Computed values

Within RPBE, a Si dangling bond backed by two O and one Si near the SiO2/Si(111) interface (1.4 Å into the amorphous SiO2 from interface 1, total charge 0, reaction: Si• + HCl → Si-Cl + H) (remark: one path at one site in one model; the released atom ends up bonded, not free; the start was held apart, and is no minimum; the path dips below its start; not checked against measurements) is found to have an energy of the initial state relative to the neutral dangling bond alone and HCl in the gas of 1.00 eV.

Within DFT (r2SCAN), threefold-coordinated Si with back bonds to one Ge, one O and one Si near the interface of HfO2/SiO2 on Si-strained Si0.5Ge0.5(001) (0.7 Å into the Si0.5Ge0.5 from interface 1, the upper (001) face of Si0.5Ge0.5 against SiO2, total charge 0, reaction: Si• + HCl → Si-Cl + H) (remark: one path at one site in one model; the released atom ends up bonded, not free; not checked against measurements) is found to have an energy of the initial state relative to the neutral dangling bond alone and HCl in the gas of 0.58 eV.